First-principles data

According to RPBE on r2SCAN geometries, Be migration by the vacancy mechanism in TiB2 [P6/mmm] (on Ti's site, paired with a vacancy of Ti) (remark: the same calculation in r2SCAN missed its lab check; may not be converged with the cell's size) has an extrinsic diffusion activation energy (fixed vacancy concentration) of 4.53 eV.